DFT results

1. Bi1 F6 Rh1 (R-3): HISS calculated largest gap near EF 4.835 eV, calculated energy separation between the highest filled and lowest empty states 4.835 eV
2. Mg2 Sc1 Sn1 (P4/mmm), Sb incorporated on the Sn sublattice, site fraction 1/8: GGA-PBEsol electronic density of states near the Fermi level (within about 0.4 eV) 0.423 states/eV per atom
3. Ba2 F6 Mg1, thin film exposing the (100) face, roughly 8 angstroms thick, using the ordered phase's crystallographic axes, outermost fluorine atoms replaced by bromine: N12 VBM depth below vacuum 6.31 eV
4. Cd4 Mg1 S8 Zn3 (Pm), neutral S vacancy (site 3 of 8), 32-atom supercell: SOGGA calculated largest gap near EF 1.344 eV, calculated energy separation between the highest filled and lowest empty states 1.344 eV
5. Ga1 Pd1 Y2 (P2_1/m): r²SCAN electronic density of states near the Fermi level (within about 0.4 eV) 0.624 states/eV per atom
6. Li3Ba2NbN4 (C2/c), (001) surface, 14.3 Å film: r²SCAN+SOC VBM depth below vacuum 3.08 eV
7. As2 K1 Pb2 Rb1 (P3m1), neutral As vacancy (site 1 of 2), 24-atom supercell, elemental reference states: LDA (remark: doubtful: it includes the strain energy of another functional's geometry) E_form 1.35 eV
8. Ge2 Ni4 Si2 Ti3 (C2/m), neutral H at an interstitial site, 33-atom supercell, elemental reference states: r²SCAN E_form 0.86 eV
9. Au1 Mn1 Pd14 (P4/mmm), neutral Au-on-Pd antisite (site 3 of 5), 32-atom supercell, elemental reference states: r²SCAN E_form -0.20 eV
10. Sc3 Sn1 (1 1 1) surface (Pm-3m), 10.3 Å thin film: LDA electronic density of states near the Fermi level (within about 0.2 eV) 1.908 states/eV per atom
11. Al2 As7 Ga5 In1 Sb1 (Pm): r²SCAN average volume per atom 24.2 Å³/atom
12. Ge2 Ir1 La1 (Cmcm): HSE electronic density of states near the Fermi level (within about 0.2 eV) 0.410 states/eV per atom
13. Ca5InGa2 (Fmmm): BEEF-vdW electronic density of states near the Fermi level (within about 0.4 eV) 0.833 states/eV per atom
14. Mg5S3Te2 (Immm): MS2 harmonic mean of the directional hole effective masses 0.398 mₑ
15. Br3 F4 I1 Rb4 (Amm2): GGA-PBEsol effective mass of electrons 0.96 mₑ
16. Al3GaSn4Te4 (Pm): r²SCAN+D3(BJ) Hill-averaged shear modulus GH 15.46 GPa, aggregate Young's modulus Y (VRH) 38.95 GPa, highest Γ-point phonon frequency of the simulation cell 351.3 cm-1, excess enthalpy over a mechanical mixture of R-3m GaSnTe and R-3m AlSnTe -1.346 meV per atom, Hill-averaged Poisson ratio 0.260
17. Al1 Zn7 (I4/mmm): HSE electronic density of states near the Fermi level (within about 0.2 eV) 0.255 states/eV per atom
18. Lu2 Nb1 O8 Ta1 (C2): HSE volumetric mass density 8.713 g/cc, average distance from each atom to its closest neighbor 1.947 Å, unit-cell edge length a 6.949 Å, unit-cell parameter b 10.87 Å, lattice constant c 5.034 Å, conventional unit-cell parameter β 131.1 deg
19. Co4 P4 Se3 Te1 (Pc): SOGGA harmonic mean of the directional hole effective masses 0.500 mₑ, excess enthalpy over a mechanical mixture of Pbca CoPSe and Pbca CoPTe 20.75 meV per atom
20. Ba1 Cu1 F1 S1 (1 0 0) surface (P4/nmm), 12.1 Å thin film: HSE conduction band minimum below the vacuum level 1.34 eV
21. C5 Si3 Ti1 W1 (P3m1), B incorporated on the C sublattice (next to 1 Si and 3 Ti), site fraction 1/20: rev-vdW-DF2 (remark: doubtful: it includes the strain energy of another functional's geometry) energy of substitution 1.68 eV
22. palmierite-type Sr3V2O8, Pb incorporated on the Sr sublattice (10-fold site), site fraction 1/6: r²SCAN+rVV10 energy of substitution 4.64 eV
23. Br1 Te2 Tl5 (I4/mcm), neutral Tl-on-Te antisite, 32-atom supercell: HSE calculated largest gap near EF 0.566 eV, calculated energy separation between the highest filled and lowest empty states 0.000 eV
24. Ni1 O5 Ti2 (Cmcm), P incorporated on the O sublattice (next to 1 Ni and 3 Ti), site fraction 1/30: r²SCAN+rVV10 calculated largest gap near EF 1.137 eV, calculated energy separation between the highest filled and lowest empty states 1.137 eV